1. Ti2FeCo2Ga (Cmcm, no. 63): DFT-PBE mean separation ⟨d⟩ between cobalt and its 12 closest neighbors 2.610 angstrom
2. VMoCo4 (C2/m, no. 12): DFT-PBE mean separation ⟨d⟩ between cobalt and its 12 closest neighbors 2.551 angstrom